Calculations on SrGa₂Sn₄ (Cmmm, No. 65) with r²SCAN yield an interband ε2 (3 eV) of 14 and an interband ε2 (5 eV) of 4.9.
Calculations on MgZnGa (C2/m, No. 12) with r²SCAN yield an interband ε2 (0.5 eV) of 29, an interband ε2 (0.75 eV) of 34, an interband ε2 (1 eV) of 43, an interband ε2 (1.25 eV) of 36, an interband ε2 (1.5 eV) of 40 and an interband ε2 (2 eV) of 40.
With r²SCAN, we obtain for YIn₇ (Fm3̄m, No. 225) an interband ε2 (3 eV) of 9.0 and an interband ε2 (5 eV) of 3.0.
With r²SCAN, we obtain for ScAuZn₃ (Imm2, No. 44) an interband ε2 (3 eV) of 14 and an interband ε2 (5 eV) of 7.7.
With r²SCAN, we obtain for Ca₃Ag₈ (Im3̄m, No. 229) an interband ε2 (0.5 eV) of 154, an interband ε2 (0.75 eV) of 71, an interband ε2 (1 eV) of 34, an interband ε2 (1.25 eV) of 16, an interband ε2 (1.5 eV) of 13 and an interband ε2 (2 eV) of 7.1.
Calculations on Sc₃AsTe₃ (P6₃/m, No. 176) with r2SCAN+rVV10 yield an interband ε2 (0.5 eV) of 6.2, an interband ε2 (0.75 eV) of 3.6, an interband ε2 (1 eV) of 2.4, an interband ε2 (1.25 eV) of 7.0, an interband ε2 (1.5 eV) of 6.2 and an interband ε2 (2 eV) of 7.9.
With r²SCAN, we obtain for Zn₇Ga₃ (P1̄, No. 2) an interband ε2 (3 eV) of 15 and an interband ε2 (5 eV) of 2.2.
Calculations on Fe3Ni (Pm-3n) with r²SCAN yield an interband ε2 (3 eV) of 14 and an interband ε2 (5 eV) of 5.7.